| Compound | Symmetry | Theory | E_MCA/V (easy axis positive) [MJ/m³] | mL (most magnetic element) [Bohr magnetons] | νH | Longitudinal wave velocity of the polycrystalline aggregate [km s⁻¹] | Transverse acoustic velocity vT in polycrystalline form [km s⁻¹] | θD^el [K] |
|---|---|---|---|---|---|---|---|---|
| TiPd2Co | P4/mmm | DFT-PBEsol | -0.151 | 0.053 | 0.274 | 6.000 | 3.349 | 467.4 |
| GaNi2Cr | P4/mmm | DFT-PBEsol | -0.561 | -0.001 | 0.317 | 5.720 | 2.958 | 433.1 |
| Cu3MnTe4 | P-43m | DFT (LDA) | 0.000 | 0.121 | 0.296 | 2.906 | 1.564 | 183.4 |